Crystal, Space group, System, Theory, Result, experiment
ZrPt6Sn, P4/mmm, -, r²SCAN+rVV10, theoretical density 17.77 g/cm3; decomposition energy (negative if stable) -3 meV per atom; cohesive energy (E_coh) 6.54 eV atom⁻¹; D(E_F) 0.23 per eV per atom, -
Cu2GaAlO4, P2/m, -, r2SCAN, theoretical density 5.75 g/cm3; decomposition energy (negative if stable) 8 meV per atom; cohesive energy (E_coh) 5.09 eV atom⁻¹, -
gamma-TiAl, P4/mmm, -, r²SCAN+rVV10, theoretical density 3.89 g/cm3; decomposition energy (negative if stable) -22 meV per atom; cohesive energy (E_coh) 4.77 eV atom⁻¹; D(E_F) 0.76 per eV per atom, "TiAl (L1_0, P4/mmm): cohesive energy 4.51 eV per atom; TiAl (γ, L1_0, P4/mmm): density 3.837 g/cm³"
ZnBeSi2N4, I-4, -, r2SCAN, theoretical density 4.17 g/cm3; decomposition energy (negative if stable) 51 meV per atom; cohesive energy (E_coh) 5.34 eV atom⁻¹, -
Cs3La3HgCd2Se9, Cmcm, -, r²SCAN+rVV10, theoretical density 5.39 g/cm3; decomposition energy (negative if stable) 0 meV per atom; cohesive energy (E_coh) 3.97 eV atom⁻¹, -
Al2SiS, I-42d, -, r²SCAN+rVV10, theoretical density 2.20 g/cm3; decomposition energy (negative if stable) 92 meV per atom; cohesive energy (E_coh) 4.28 eV atom⁻¹, -
Cs3Mg2F7, I4/mmm, -, r2SCAN, theoretical density 4.76 g/cm3; decomposition energy (negative if stable) 27 meV per atom; cohesive energy (E_coh) 4.36 eV atom⁻¹, -
FeHf7Zr8O32, I-42m, -, r2SCAN, theoretical density 7.83 g/cm3; decomposition energy (negative if stable) 58 meV per atom; cohesive energy (E_coh) 7.43 eV atom⁻¹, -
B1 zirconium mononitride, -, NM calculation, r2SCAN, theoretical density 7.25 g/cm3; cohesive energy (E_coh) 7.17 eV atom⁻¹; D(E_F) 0.324 per eV per atom, "ZrN (cubic, Fm-3m): cohesive energy 7.51 eV per atom (atomization energy from thermochemical data at 298 K); ZrN (fcc, Fm-3m): density 7.09 g/cm³"
ordered MgTe0.2Se0.8, I-4m2, -, r2SCAN, theoretical density 3.39 g/cm3; decomposition energy (negative if stable) 16 meV per atom; cohesive energy (E_coh) 3.47 eV atom⁻¹, -
CdIn2F4, I4/mmm, -, r²SCAN+rVV10, theoretical density 5.43 g/cm3; decomposition energy (negative if stable) 174 meV per atom; cohesive energy (E_coh) 3.45 eV atom⁻¹, -
FeAlTiO5, C2/m, -, r²SCAN+U, theoretical density 4.04 g/cm3; decomposition energy (negative if stable) 36 meV per atom, -
KAgTe, P4/nmm, -, r2SCAN, theoretical density 4.97 g/cm3; decomposition energy (negative if stable) 26 meV per atom; cohesive energy (E_coh) 2.74 eV atom⁻¹, -
Th3BSe2, C2/m, -, r²SCAN+rVV10, theoretical density 9.55 g/cm3; decomposition energy (negative if stable) -25 meV per atom; cohesive energy (E_coh) 6.49 eV atom⁻¹; D(E_F) 0.38 per eV per atom, -
Bi2Ge3Te6, R3m, -, r²SCAN+rVV10, theoretical density 6.93 g/cm3; decomposition energy (negative if stable) 58 meV per atom; cohesive energy (E_coh) 3.05 eV atom⁻¹; D(E_F) 0.10 per eV per atom, density 7.15 g/cm³ (directly measured density)
AgGa, Pmmn, -, r²SCAN+rVV10, theoretical density 8.85 g/cm3; decomposition energy (negative if stable) 31 meV per atom; cohesive energy (E_coh) 3.09 eV atom⁻¹; D(E_F) 0.25 per eV per atom, -
NaTbO2, I4_1/amd, -, rev-vdW-DF2, theoretical density 6.43 g/cm3; decomposition energy (negative if stable) -111 meV per atom, -
BaGaGe, P6_3/mmc, -, r2SCAN, theoretical density 5.55 g/cm3; decomposition energy (negative if stable) -6 meV per atom; cohesive energy (E_coh) 3.57 eV atom⁻¹; D(E_F) 0.45 per eV per atom, -
Ca2Au2Bi, P4/mbm, -, r²SCAN+rVV10, theoretical density 9.24 g/cm3; decomposition energy (negative if stable) 41 meV per atom; cohesive energy (E_coh) 3.72 eV atom⁻¹; D(E_F) 0.31 per eV per atom, -
Ca2Au2Hg, P4/mbm, -, r²SCAN+rVV10, theoretical density 9.42 g/cm3; decomposition energy (negative if stable) 5 meV per atom; cohesive energy (E_coh) 3.28 eV atom⁻¹; D(E_F) 0.53 per eV per atom, -
La3B2N4, Immm, -, r²SCAN+rVV10, theoretical density 6.46 g/cm3; decomposition energy (negative if stable) -19 meV per atom; cohesive energy (E_coh) 6.52 eV atom⁻¹; D(E_F) 0.12 per eV per atom, "density 6.42 g/cm³ (orthorhombic, calculated from X-ray cell, X-ray diffraction)"
Sr4PdBi8, Pmm2, -, r²SCAN+rVV10, theoretical density 8.51 g/cm3; decomposition energy (negative if stable) 26 meV per atom; cohesive energy (E_coh) 3.19 eV atom⁻¹; D(E_F) 0.35 per eV per atom, -
Ca2Pt8Si, P-6m2, -, r2SCAN, theoretical density 13.81 g/cm3; decomposition energy (negative if stable) 76 meV per atom; cohesive energy (E_coh) 5.65 eV atom⁻¹; D(E_F) 0.64 per eV per atom, -
CsHgBr3, C2/c, -, r²SCAN+rVV10, theoretical density 5.29 g/cm3; decomposition energy (negative if stable) -10 meV per atom; cohesive energy (E_coh) 2.38 eV atom⁻¹, -
copper(I) aluminate (CuAlO2), R-3m, -, r2SCAN, theoretical density 5.51 g/cm3; cohesive energy (E_coh) 5.29 eV atom⁻¹, "density 5.104 g/cm³ (rhombohedral, X-ray)"
Sr7Au5, C2/m, -, r2SCAN, theoretical density 6.54 g/cm3; decomposition energy (negative if stable) 19 meV per atom; cohesive energy (E_coh) 3.17 eV atom⁻¹; D(E_F) 0.64 per eV per atom, -
GaSiS3, P-31m, -, r²SCAN+rVV10, theoretical density 3.23 g/cm3; decomposition energy (negative if stable) 107 meV per atom; cohesive energy (E_coh) 4.07 eV atom⁻¹, -
Bi2AlS4Br, Pm, -, r²SCAN+D4, theoretical density 4.73 g/cm3; decomposition energy (negative if stable) 105 meV per atom, -
WPt2, Immm, -, r2SCAN, theoretical density 20.95 g/cm3; decomposition energy (negative if stable) -75 meV per atom; cohesive energy (E_coh) 6.79 eV atom⁻¹; D(E_F) 0.55 per eV per atom, -
Ti3B2, P4/mbm, -, r2SCAN, theoretical density 4.64 g/cm3; decomposition energy (negative if stable) 77 meV per atom; cohesive energy (E_coh) 5.92 eV atom⁻¹; D(E_F) 0.52 per eV per atom, -
W2Mo, I4/mmm, -, r2SCAN, theoretical density 16.16 g/cm3; decomposition energy (negative if stable) 2 meV per atom; D(E_F) 0.43 per eV per atom, -
YTaGe, P4/nmm, -, r²SCAN+rVV10, theoretical density 9.07 g/cm3; decomposition energy (negative if stable) 5 meV per atom; cohesive energy (E_coh) 6.29 eV atom⁻¹; D(E_F) 0.30 per eV per atom, -